Simulation summary

[transition-state theory on optB88-vdW//r2SCAN+rVV10 (no better than guessing on published processes)] wurtzite CoO(0001) with 5.7 bridging OH per nm² (a model of cobalt's native oxide) versus amorphous HfO2 with 6.7 OH per nm², initial uptake of tetrakis(dimethylamido)hafnium after the inhibitor butanethiol (100 Pa; a layer with a one-molecule gap in each cell wherever it stays), precursor supplied at 10 Pa (remark: r2SCAN+rVV10 missed its lab check on sticking probabilities; first steps on ideal surfaces, not a film's selectivity; one patch of a glass that a learned potential made; this approach missed its lab check on selectivity; this method nearly closes the oxide's gap; uptake on HfO2 is rough; uptake on oxidised Co may be too low): log₁₀ of the uptake selectivity ratio, oxidized Co over HfO2, at 150 °C = -45.4, log₁₀ of the uptake selectivity ratio, oxidized Co over HfO2, at 250 °C = -38.5, log₁₀ of the uptake selectivity ratio, oxidized Co over HfO2, at 350 °C = -33.3